DFT results

* Al1 Ga2 P2 Sb1 (P3m1), on the lattice of Ga2AlP2As: PBE mean distance to the nearest neighbour 2.363 Å, mean distance from the Sb site to its 4 nearest neighbours 2.537 Å
* Mo4 S3 Se3 Te2 (Pm), -3% biaxial strain in the (001) plane, other dimensions held: PBE+D3(BJ) mean distance to the nearest neighbour 2.466 Å, shortest distance from Te to its first shell of neighbours 2.689 Å, longest distance from Te to its first shell of neighbours 2.699 Å
* Ga1 In1 Se2 (P-6m2), on the lattice of InGaS2: PBE+D3(BJ) mean distance to the nearest neighbour 2.507 Å, mean distance from the Se site to its 3 nearest neighbours 2.519 Å
* HfTiAg (I4mm), +1% biaxial strain in the (100) plane, other dimensions held: PBEsol mean distance to the nearest neighbour 2.868 Å, shortest distance from Ag to its first shell of neighbours 2.846 Å, longest distance from Ag to its first shell of neighbours 3.101 Å
* Fe2 Mn1 Pd7 Pt2 (Pmm2), on the lattice of MnFe2Pt2Ni7: PBE mean distance to the nearest neighbour 2.561 Å, mean distance from the Pd site to its 12 nearest neighbours 2.575 Å
* C1 Ge2 O6 (C2), +4.5% shear strain between [010] and [100]: PBEsol mean distance to the nearest neighbour 1.546 Å, shortest distance from O to its first shell of neighbours 1.391 Å, longest distance from O to its first shell of neighbours 1.741 Å
* O3 W1 (Pm-3m), -3% uniaxial strain along [110], other dimensions held: PBE mean distance to the nearest neighbour 1.892 Å, shortest distance from O to its first shell of neighbours 1.885 Å, longest distance from O to its first shell of neighbours 1.914 Å
* Al1 Ga1 N1 P1 (P3m1), -3% biaxial strain in the (10-10) plane, other dimensions held: PBEsol mean distance to the nearest neighbour 1.994 Å, shortest distance from Al to its first shell of neighbours 1.854 Å, longest distance from Al to its first shell of neighbours 1.854 Å